DFT results

alpha-SnO, F-N pair (F<sub>O</sub>–N<sub>O</sub>), charge 0, atom: Sn with 1 N at 2.16 Å, 2 O at 2.17 to 2.29 Å and 1 F at 2.44 Å, 2.2 Å from the defect by DFT-r2SCAN -> ground-state Bader charge of Sn 1.25 e, defect-induced change in the Bader charge on tin -0.07 e